Task: estimate the SevenNet-l3i5 (machine-learned potential) result for rhombohedral GaInS$_{3}$ (R3m) (remark: doubtful: it includes the strain energy of another functional's geometry).
Answer: formation enthalpy -0.48 eV/atom

Measurements on ZnSe (F-43m) find a formation enthalpy of -0.8447 eV/atom (298 K).
Task: estimate the MACE-MPA-0 (machine-learned potential) result for hexagonal zinc(II) selenide (P6$_{3}$/mmc) (remark: doubtful: it includes the strain energy of another functional's geometry).
Answer: formation enthalpy -0.40 eV/atom

Task: estimate the MACE-MPA-0 (machine-learned potential) result for orthorhombic TiGe$_{2}$SiO$_{8}$ (Cmmm).
Answer: formation enthalpy -2.35 eV/atom

Task: estimate the PBEsol result for monoclinic V$_{2}$NiGe$_{2}$ (C2/m).
Answer: formation enthalpy -0.27 eV/atom